DFT results

crystal, symmetry, system, functional, result
aluminum vanadium selenide AlVSe4, "P2/m, monoclinic", -, optB88-vdW, net spin moment 0.06 μ_B/atom
strontium bismuth iodide Sr2BiI, "R-3m, rhombohedral", -, MN12-L, hole effective mass mh* harmonically averaged over directions 0.467 m_0
calcium magnesium molybdenum nitride CaMgMo2N6, "P1, triclinic", +1% biaxial strain in the (010) plane, PET-OMAD-S (machine-learned potential), V/N 14.0 Å3/atom
hafnium cobalt germanide HfCo6Ge6, "P6/mmm, hexagonal", "+1.6% biaxial strain in the (10-10) plane, other dimensions held", PET-MAD-S 1.6 (machine-learned potential), strain energy per atom 8.533 meV atom⁻¹; average of the two in-plane principal stresses (tension taken as positive) 6.399 GPa